Relaxed structures from a DFT study of the etch step *PdBr + *Br → PdBr2(g) (the Pd is an adatom, and takes Br from the terrace) on Pd(111) with 3.8 Br per nm² on its terrace

They can include metastable forms and reference structures, such as a clean host or a free molecule. Learned potentials proposed many of the starting structures, and made any amorphous part.

A slab (Br5Pd65, net moment 26.5 μB), relaxed in r2SCAN+rVV10 with the first 32 atoms held:
70
Lattice="11.0037 0 0 -5.5019 9.5295 0 0 0 22.5" pbc="T T F"
Pd 0 1.589 6
Pd 2.751 1.589 6
Pd 5.503 1.589 6
Pd 8.254 1.589 6
Pd -1.375 3.971 6
Pd 1.375 3.971 6
Pd 4.127 3.971 6
Pd 6.878 3.971 6
Pd -2.751 6.354 6
Pd 0 6.354 6
Pd 2.751 6.354 6
Pd 5.503 6.354 6
Pd -4.127 8.736 6
Pd -1.376 8.736 6
Pd 1.375 8.736 6
Pd 4.127 8.736 6
Pd 1.375 0.794 8.246
Pd 4.127 0.794 8.246
Pd 6.878 0.794 8.246
Pd 9.629 0.794 8.246
Pd 0 3.177 8.246
Pd 2.751 3.177 8.246
Pd 5.503 3.177 8.246
Pd 8.254 3.177 8.246
Pd -1.375 5.559 8.246
Pd 1.375 5.559 8.246
Pd 4.127 5.559 8.246
Pd 6.878 5.559 8.246
Pd -2.751 7.942 8.246
Pd 0 7.942 8.246
Pd 2.751 7.942 8.246
Pd 5.503 7.942 8.246
Pd 2.76 0.001 10.481
Pd 5.505 0.003 10.471
Pd 8.244 0.005 10.499
Pd -1.367 2.377 10.485
Pd 1.38 2.384 10.464
Pd 4.126 2.387 10.531
Pd 6.87 2.389 10.478
Pd -2.753 4.767 10.48
Pd -0.022 4.766 10.483
Pd 2.764 4.759 10.453
Pd 5.506 4.75 10.527
Pd 4.141 7.135 10.481
Pd -4.128 7.157 10.488
Pd -1.394 7.151 10.497
Pd 1.372 7.157 10.47
Pd -5.499 9.528 10.461
Pd 8.256 1.53 12.715
Pd -0.038 1.605 12.71
Pd 2.789 1.616 12.732
Pd 1.383 3.959 12.663
Pd 6.853 3.979 12.748
Pd 0.016 6.353 12.734
Pd 2.779 6.378 12.669
Pd -4.128 8.717 12.732
Pd -1.359 8.721 12.749
Pd 4.126 8.725 12.707
Pd 5.511 1.602 12.759
Pd -1.317 4.006 12.756
Pd 4.117 3.996 12.828
Pd -2.703 6.367 12.755
Pd 5.479 6.377 12.764
Pd 1.402 8.69 12.777
Br 1.33 0.916 14.718
Br 8.376 3.052 14.716
Pd 1.536 5.492 14.74
Br 6.89 6.516 14.836
Br 0.034 9.492 14.785
Br 3.595 4.25 15.274

A slab (Br5Pd65, net moment 26.6 μB), relaxed in r2SCAN+rVV10 with the first 32 atoms held:
70
Lattice="11.0037 0 0 -5.5019 9.5295 0 0 0 22.5" pbc="T T F"
Pd 0 1.589 6
Pd 2.751 1.589 6
Pd 5.503 1.589 6
Pd 8.254 1.589 6
Pd -1.375 3.971 6
Pd 1.375 3.971 6
Pd 4.127 3.971 6
Pd 6.878 3.971 6
Pd -2.751 6.354 6
Pd 0 6.354 6
Pd 2.751 6.354 6
Pd 5.503 6.354 6
Pd -4.127 8.736 6
Pd -1.376 8.736 6
Pd 1.375 8.736 6
Pd 4.127 8.736 6
Pd 1.375 0.794 8.246
Pd 4.127 0.794 8.246
Pd 6.878 0.794 8.246
Pd 9.629 0.794 8.246
Pd 0 3.177 8.246
Pd 2.751 3.177 8.246
Pd 5.503 3.177 8.246
Pd 8.254 3.177 8.246
Pd -1.375 5.559 8.246
Pd 1.375 5.559 8.246
Pd 4.127 5.559 8.246
Pd 6.878 5.559 8.246
Pd -2.751 7.942 8.246
Pd 0 7.942 8.246
Pd 2.751 7.942 8.246
Pd 5.503 7.942 8.246
Pd 0 0.003 10.471
Pd 5.505 0.005 10.472
Pd 8.259 0.001 10.536
Pd 1.383 2.383 10.466
Pd 4.129 2.39 10.536
Pd 6.869 2.376 10.479
Pd 9.631 2.375 10.487
Pd -0.019 4.765 10.486
Pd 2.76 4.757 10.455
Pd 5.508 4.762 10.525
Pd 8.25 4.759 10.466
Pd -4.124 7.147 10.461
Pd -1.378 7.159 10.48
Pd 1.368 7.161 10.469
Pd 4.132 7.15 10.456
Pd -2.751 9.524 10.511
Pd 2.775 6.378 12.642
Pd -0.02 1.6 12.722
Pd 8.252 1.557 12.744
Pd -1.331 4.019 12.749
Pd 1.382 3.965 12.68
Pd 6.847 3.989 12.737
Pd 0.014 6.347 12.748
Pd 5.52 6.314 12.718
Pd -2.723 6.35 12.709
Pd -4.07 8.733 12.723
Pd 4.103 8.745 12.747
Pd 2.767 1.601 12.77
Pd 5.495 1.593 12.764
Pd 4.119 3.983 12.824
Pd -1.367 8.703 12.763
Pd 1.385 8.698 12.781
Br 8.248 3.225 14.715
Br 5.507 7.891 14.701
Br 1.304 1.84 14.838
Pd 1.601 5.511 14.753
Br 0.004 9.484 14.792
Br 3.811 4.5 15.263

A slab (Br5Pd65, net moment 26.5 μB), relaxed in r2SCAN+rVV10 with the first 32 atoms held:
70
Lattice="11.0037 0 0 -5.5019 9.5295 0 0 0 22.5" pbc="T T F"
Pd 0 1.589 6
Pd 2.751 1.589 6
Pd 5.503 1.589 6
Pd 8.254 1.589 6
Pd -1.375 3.971 6
Pd 1.375 3.971 6
Pd 4.127 3.971 6
Pd 6.878 3.971 6
Pd -2.751 6.354 6
Pd 0 6.354 6
Pd 2.751 6.354 6
Pd 5.503 6.354 6
Pd -4.127 8.736 6
Pd -1.376 8.736 6
Pd 1.375 8.736 6
Pd 4.127 8.736 6
Pd 1.375 0.794 8.246
Pd 4.127 0.794 8.246
Pd 6.878 0.794 8.246
Pd 9.629 0.794 8.246
Pd 0 3.177 8.246
Pd 2.751 3.177 8.246
Pd 5.503 3.177 8.246
Pd 8.254 3.177 8.246
Pd -1.375 5.559 8.246
Pd 1.375 5.559 8.246
Pd 4.127 5.559 8.246
Pd 6.878 5.559 8.246
Pd -2.751 7.942 8.246
Pd 0 7.942 8.246
Pd 2.751 7.942 8.246
Pd 5.503 7.942 8.246
Pd 2.76 0 10.482
Pd 5.505 0.002 10.472
Pd 8.245 0.005 10.499
Pd -1.366 2.377 10.486
Pd 1.381 2.383 10.464
Pd 4.126 2.387 10.531
Pd 6.87 2.388 10.477
Pd -2.753 4.768 10.48
Pd -0.021 4.766 10.482
Pd 2.764 4.759 10.453
Pd 5.506 4.752 10.527
Pd 4.141 7.135 10.479
Pd -4.128 7.158 10.487
Pd -1.393 7.152 10.497
Pd 1.373 7.156 10.47
Pd -5.498 9.528 10.461
Pd 8.255 1.53 12.717
Pd -0.039 1.606 12.712
Pd 2.789 1.616 12.732
Pd 1.383 3.961 12.667
Pd 6.851 3.979 12.746
Pd 0.016 6.352 12.735
Pd 2.78 6.379 12.669
Pd -4.129 8.716 12.733
Pd 4.125 8.724 12.707
Pd 5.51 1.6 12.758
Pd -1.319 4.008 12.757
Pd 4.116 3.997 12.828
Pd -2.706 6.365 12.755
Pd 5.48 6.375 12.764
Pd -1.36 8.719 12.752
Pd 1.403 8.688 12.778
Br 1.332 0.925 14.721
Br 8.357 3.064 14.716
Pd 1.538 5.498 14.741
Br 6.892 6.546 14.837
Br 0.037 9.493 14.789
Br 3.597 4.259 15.275

A slab (Br3Pd64, net moment 25.5 μB), relaxed in r2SCAN+rVV10 with the first 32 atoms held:
67
Lattice="11.0037 0 0 -5.5019 9.5295 0 0 0 22.5" pbc="T T F"
Pd 0 1.589 6
Pd 2.751 1.589 6
Pd 5.503 1.589 6
Pd 8.254 1.589 6
Pd -1.375 3.971 6
Pd 1.375 3.971 6
Pd 4.127 3.971 6
Pd 6.878 3.971 6
Pd -2.751 6.354 6
Pd 0 6.354 6
Pd 2.751 6.354 6
Pd 5.503 6.354 6
Pd -4.127 8.736 6
Pd -1.376 8.736 6
Pd 1.375 8.736 6
Pd 4.127 8.736 6
Pd 1.375 0.794 8.246
Pd 4.127 0.794 8.246
Pd 6.878 0.794 8.246
Pd 9.629 0.794 8.246
Pd 0 3.177 8.246
Pd 2.751 3.177 8.246
Pd 5.503 3.177 8.246
Pd 8.254 3.177 8.246
Pd -1.375 5.559 8.246
Pd 1.375 5.559 8.246
Pd 4.127 5.559 8.246
Pd 6.878 5.559 8.246
Pd -2.751 7.942 8.246
Pd 0 7.942 8.246
Pd 2.751 7.942 8.246
Pd 5.503 7.942 8.246
Pd 2.749 0 10.48
Pd 5.503 0 10.463
Pd 8.252 0.014 10.483
Pd -1.363 2.377 10.492
Pd 1.378 2.382 10.471
Pd 4.116 2.376 10.49
Pd 6.879 2.391 10.466
Pd -2.748 4.77 10.483
Pd -0.014 4.756 10.496
Pd 2.752 4.763 10.461
Pd 5.517 4.762 10.495
Pd -1.384 7.138 10.491
Pd 1.375 7.145 10.459
Pd 4.136 7.136 10.482
Pd -4.126 7.162 10.494
Pd -5.499 9.529 10.477
Pd 8.236 1.513 12.725
Pd -0.034 1.619 12.725
Pd 2.82 1.634 12.739
Pd 5.514 1.583 12.715
Pd 1.404 4.004 12.723
Pd 4.119 3.992 12.719
Pd 6.833 3.978 12.743
Pd 0.03 6.374 12.725
Pd 2.733 6.357 12.718
Pd 1.369 8.711 12.72
Pd 4.097 8.715 12.713
Pd -1.334 8.751 12.718
Pd -1.321 4.016 12.752
Pd -2.701 6.386 12.759
Pd 5.448 6.367 12.753
Pd -4.12 8.727 12.757
Br 1.407 1.026 14.726
Br 8.326 3.053 14.698
Br 6.828 6.581 14.819

A slab (Br3Pd64, net moment 25.6 μB), relaxed in r2SCAN+rVV10 with the first 32 atoms held:
67
Lattice="11.0037 0 0 -5.5019 9.5295 0 0 0 22.5" pbc="T T F"
Pd 0 1.589 6
Pd 2.751 1.589 6
Pd 5.503 1.589 6
Pd 8.254 1.589 6
Pd -1.375 3.971 6
Pd 1.375 3.971 6
Pd 4.127 3.971 6
Pd 6.878 3.971 6
Pd -2.751 6.354 6
Pd 0 6.354 6
Pd 2.751 6.354 6
Pd 5.503 6.354 6
Pd -4.127 8.736 6
Pd -1.376 8.736 6
Pd 1.375 8.736 6
Pd 4.127 8.736 6
Pd 1.375 0.794 8.246
Pd 4.127 0.794 8.246
Pd 6.878 0.794 8.246
Pd 9.629 0.794 8.246
Pd 0 3.177 8.246
Pd 2.751 3.177 8.246
Pd 5.503 3.177 8.246
Pd 8.254 3.177 8.246
Pd -1.375 5.559 8.246
Pd 1.375 5.559 8.246
Pd 4.127 5.559 8.246
Pd 6.878 5.559 8.246
Pd -2.751 7.942 8.246
Pd 0 7.942 8.246
Pd 2.751 7.942 8.246
Pd 5.503 7.942 8.246
Pd 0.016 0.009 10.518
Pd 5.488 0.009 10.518
Pd -1.373 2.383 10.468
Pd 1.375 2.383 10.474
Pd 4.13 2.384 10.474
Pd 6.878 2.383 10.468
Pd 2.752 4.748 10.517
Pd -2.751 4.765 10.538
Pd 0.001 4.763 10.468
Pd 5.503 4.763 10.468
Pd -4.124 7.148 10.468
Pd -1.375 7.148 10.469
Pd 1.379 7.148 10.46
Pd 4.126 7.148 10.461
Pd -2.749 9.527 10.474
Pd 2.753 9.527 10.461
Pd -0.013 1.535 12.748
Pd 5.521 1.535 12.749
Pd 2.755 1.587 12.703
Pd 8.256 1.56 12.708
Pd -1.398 3.984 12.745
Pd 1.416 4.009 12.748
Pd 4.093 4.01 12.747
Pd 6.907 3.984 12.746
Pd -2.747 6.322 12.746
Pd 0.026 6.365 12.708
Pd 2.754 6.385 12.725
Pd 5.482 6.365 12.709
Pd -4.176 8.745 12.748
Pd -1.319 8.746 12.748
Pd 1.407 8.718 12.724
Pd 4.101 8.718 12.725
Br 0.012 3.17 14.707
Br 5.5 3.171 14.71
Br -2.746 7.948 14.711

A slab (Br3Pd64, net moment 25.3 μB), relaxed in r2SCAN+rVV10 with the first 32 atoms held:
67
Lattice="11.0037 0 0 -5.5019 9.5295 0 0 0 22.5" pbc="T T F"
Pd 0 1.589 6
Pd 2.751 1.589 6
Pd 5.503 1.589 6
Pd 8.254 1.589 6
Pd -1.375 3.971 6
Pd 1.375 3.971 6
Pd 4.127 3.971 6
Pd 6.878 3.971 6
Pd -2.751 6.354 6
Pd 0 6.354 6
Pd 2.751 6.354 6
Pd 5.503 6.354 6
Pd -4.127 8.736 6
Pd -1.376 8.736 6
Pd 1.375 8.736 6
Pd 4.127 8.736 6
Pd 1.375 0.794 8.246
Pd 4.127 0.794 8.246
Pd 6.878 0.794 8.246
Pd 9.629 0.794 8.246
Pd 0 3.177 8.246
Pd 2.751 3.177 8.246
Pd 5.503 3.177 8.246
Pd 8.254 3.177 8.246
Pd -1.375 5.559 8.246
Pd 1.375 5.559 8.246
Pd 4.127 5.559 8.246
Pd 6.878 5.559 8.246
Pd -2.751 7.942 8.246
Pd 0 7.942 8.246
Pd 2.751 7.942 8.246
Pd 5.503 7.942 8.246
Pd 2.75 0.017 10.495
Pd 8.253 0 10.469
Pd 1.376 2.383 10.467
Pd 4.143 2.375 10.495
Pd 6.879 2.382 10.467
Pd 9.613 2.374 10.487
Pd -2.749 4.782 10.487
Pd 0.015 4.756 10.487
Pd 2.753 4.764 10.468
Pd 5.488 4.757 10.491
Pd -4.124 7.148 10.469
Pd -1.375 7.147 10.467
Pd 4.128 7.147 10.464
Pd 1.378 7.165 10.491
Pd -5.486 9.52 10.492
Pd -0.013 9.52 10.495
Pd -0.007 1.597 12.716
Pd 2.734 1.551 12.733
Pd 5.484 1.622 12.734
Pd 8.311 1.616 12.743
Pd -1.373 3.97 12.723
Pd 1.326 4.003 12.742
Pd 4.172 4.02 12.746
Pd 6.893 3.973 12.716
Pd -2.751 6.29 12.743
Pd -0.001 6.338 12.715
Pd 2.764 6.348 12.716
Pd 5.503 6.363 12.718
Pd -4.189 8.746 12.747
Pd -1.331 8.735 12.733
Pd 1.401 8.671 12.746
Pd 4.121 8.727 12.716
Br 6.912 0.784 14.703
Br 2.745 3.202 14.702
Br -2.766 7.919 14.705

A slab (Br5Pd65, net moment 26.3 μB), relaxed in r2SCAN+rVV10 with the first 32 atoms held:
70
Lattice="11.0037 0 0 -5.5019 9.5295 0 0 0 22.5" pbc="T T F"
Pd 0 1.589 6
Pd 2.751 1.589 6
Pd 5.503 1.589 6
Pd 8.254 1.589 6
Pd -1.375 3.971 6
Pd 1.375 3.971 6
Pd 4.127 3.971 6
Pd 6.878 3.971 6
Pd -2.751 6.354 6
Pd 0 6.354 6
Pd 2.751 6.354 6
Pd 5.503 6.354 6
Pd -4.127 8.736 6
Pd -1.376 8.736 6
Pd 1.375 8.736 6
Pd 4.127 8.736 6
Pd 1.375 0.794 8.246
Pd 4.127 0.794 8.246
Pd 6.878 0.794 8.246
Pd 9.629 0.794 8.246
Pd 0 3.177 8.246
Pd 2.751 3.177 8.246
Pd 5.503 3.177 8.246
Pd 8.254 3.177 8.246
Pd -1.375 5.559 8.246
Pd 1.375 5.559 8.246
Pd 4.127 5.559 8.246
Pd 6.878 5.559 8.246
Pd -2.751 7.942 8.246
Pd 0 7.942 8.246
Pd 2.751 7.942 8.246
Pd 5.503 7.942 8.246
Pd 2.751 0.012 10.478
Pd 8.253 0.018 10.488
Pd 1.375 2.398 10.472
Pd 4.13 2.383 10.464
Pd 6.865 2.375 10.489
Pd 9.627 2.381 10.462
Pd -2.758 4.778 10.484
Pd -0.013 4.76 10.486
Pd 2.75 4.785 10.49
Pd 5.507 4.751 10.505
Pd 4.125 7.149 10.465
Pd -4.126 7.151 10.464
Pd -1.371 7.151 10.476
Pd 1.375 7.152 10.47
Pd -0.001 9.517 10.526
Pd 5.504 9.516 10.513
Pd 0.018 1.597 12.718
Pd 2.735 1.567 12.706
Pd 8.264 1.552 12.729
Pd -1.33 3.984 12.716
Pd 1.371 3.964 12.733
Pd 4.142 3.98 12.729
Pd -2.76 6.303 12.72
Pd 2.77 6.307 12.737
Pd 0.008 6.356 12.73
Pd 5.497 6.358 12.709
Pd 1.342 8.749 12.744
Pd -4.159 8.755 12.745
Pd 4.171 8.757 12.736
Pd 5.485 1.601 12.768
Pd 6.835 3.989 12.751
Pd -1.349 8.738 12.751
Br 8.294 3.198 14.704
Br -2.813 7.867 14.717
Br 2.792 8.003 14.712
Pd 2.996 3.038 14.921
Br 4.923 1.603 15.199
Br 1.022 4.49 15.153

A slab (Br5Pd65, net moment 26.9 μB), relaxed in r2SCAN+rVV10 with the first 32 atoms held:
70
Lattice="11.0037 0 0 -5.5019 9.5295 0 0 0 22.5" pbc="T T F"
Pd 0 1.589 6
Pd 2.751 1.589 6
Pd 5.503 1.589 6
Pd 8.254 1.589 6
Pd -1.375 3.971 6
Pd 1.375 3.971 6
Pd 4.127 3.971 6
Pd 6.878 3.971 6
Pd -2.751 6.354 6
Pd 0 6.354 6
Pd 2.751 6.354 6
Pd 5.503 6.354 6
Pd -4.127 8.736 6
Pd -1.376 8.736 6
Pd 1.375 8.736 6
Pd 4.127 8.736 6
Pd 1.375 0.794 8.246
Pd 4.127 0.794 8.246
Pd 6.878 0.794 8.246
Pd 9.629 0.794 8.246
Pd 0 3.177 8.246
Pd 2.751 3.177 8.246
Pd 5.503 3.177 8.246
Pd 8.254 3.177 8.246
Pd -1.375 5.559 8.246
Pd 1.375 5.559 8.246
Pd 4.127 5.559 8.246
Pd 6.878 5.559 8.246
Pd -2.751 7.942 8.246
Pd 0 7.942 8.246
Pd 2.751 7.942 8.246
Pd 5.503 7.942 8.246
Pd 8.246 0.016 10.481
Pd -1.362 2.38 10.485
Pd 1.373 2.387 10.455
Pd 4.134 2.4 10.46
Pd 6.881 2.387 10.463
Pd -2.754 4.774 10.48
Pd -0.004 4.76 10.524
Pd 2.75 4.779 10.497
Pd 5.509 4.757 10.498
Pd -1.374 7.143 10.47
Pd 1.37 7.139 10.478
Pd 4.122 7.146 10.462
Pd -4.125 7.158 10.506
Pd -2.744 9.525 10.474
Pd 0.001 9.522 10.5
Pd 5.491 9.52 10.488
Pd 2.788 1.556 12.645
Pd 8.228 1.548 12.722
Pd -0.006 1.608 12.742
Pd 5.482 1.597 12.711
Pd -1.344 3.983 12.743
Pd 6.824 3.996 12.736
Pd 2.742 6.295 12.736
Pd 5.49 6.352 12.716
Pd 4.154 8.737 12.715
Pd 1.325 8.758 12.724
Pd 1.371 3.947 12.758
Pd 4.124 3.961 12.764
Pd -2.78 6.346 12.752
Pd 0.008 6.339 12.761
Pd -4.138 8.729 12.773
Pd -1.391 8.752 12.754
Br 8.215 3.158 14.709
Br 2.719 7.968 14.706
Br -1.41 7.18 14.774
Pd 2.122 2.523 14.943
Br 0.685 0.529 14.984
Br 3.887 4.171 15.228

A slab (Br5Pd65, net moment 26.7 μB), relaxed in r2SCAN+rVV10 with the first 32 atoms held:
70
Lattice="11.0037 0 0 -5.5019 9.5295 0 0 0 22.5" pbc="T T F"
Pd 0 1.589 6
Pd 2.751 1.589 6
Pd 5.503 1.589 6
Pd 8.254 1.589 6
Pd -1.375 3.971 6
Pd 1.375 3.971 6
Pd 4.127 3.971 6
Pd 6.878 3.971 6
Pd -2.751 6.354 6
Pd 0 6.354 6
Pd 2.751 6.354 6
Pd 5.503 6.354 6
Pd -4.127 8.736 6
Pd -1.376 8.736 6
Pd 1.375 8.736 6
Pd 4.127 8.736 6
Pd 1.375 0.794 8.246
Pd 4.127 0.794 8.246
Pd 6.878 0.794 8.246
Pd 9.629 0.794 8.246
Pd 0 3.177 8.246
Pd 2.751 3.177 8.246
Pd 5.503 3.177 8.246
Pd 8.254 3.177 8.246
Pd -1.375 5.559 8.246
Pd 1.375 5.559 8.246
Pd 4.127 5.559 8.246
Pd 6.878 5.559 8.246
Pd -2.751 7.942 8.246
Pd 0 7.942 8.246
Pd 2.751 7.942 8.246
Pd 5.503 7.942 8.246
Pd 4.129 2.375 10.448
Pd 2.751 -0.001 10.468
Pd 8.253 0.001 10.467
Pd 10.991 0.009 10.504
Pd 1.375 2.376 10.472
Pd 6.866 2.392 10.526
Pd 9.614 2.384 10.476
Pd -2.735 4.764 10.487
Pd 0.004 4.765 10.472
Pd 2.734 4.764 10.478
Pd 5.508 4.769 10.457
Pd -4.127 7.147 10.461
Pd 4.132 7.143 10.523
Pd -1.385 7.157 10.513
Pd 1.385 7.151 10.495
Pd 0.005 9.52 10.479
Pd 4.182 3.991 12.646
Pd -0.004 1.54 12.729
Pd 2.707 1.585 12.692
Pd 5.511 1.605 12.741
Pd 8.253 1.593 12.748
Pd 6.885 3.949 12.747
Pd -1.409 4.002 12.729
Pd 1.391 3.992 12.734
Pd -2.705 6.396 12.743
Pd 0.008 6.362 12.722
Pd 5.48 6.391 12.738
Pd -4.127 8.723 12.707
Pd 1.351 8.72 12.748
Pd 2.745 6.336 12.787
Pd -1.377 8.725 12.763
Pd 4.126 8.715 12.775
Br 6.92 5.597 14.721
Br 8.207 0.019 14.78
Br -0.165 3.086 14.754
Br 4.076 0.967 14.869
Pd 3.132 3.287 14.896
Br 2.741 5.687 15.204
